Rh(111)/Pca2_1-Hf₀.₅Zr₀.₅O₂(111)/Rh(111) junction in short circuit, 6 cation planes thick, ordered alloy, fcc Rh strained to fit the film, abrupt single-domain model, polarization counted from cubic fluorite, with 1/2 O removed and 1/2 N added for each outermost cation at its top interface, polarized toward the top interface
functional: PBEsol with a finer k-mesh on r2SCAN+rVV10 geometries
remark: not checked against measurements; includes any change in the interface's reconstruction
energy change from the stoichiometric interface (relative to O2 and N2 at 0 K, uncorrected): 2.10 eV per O replaced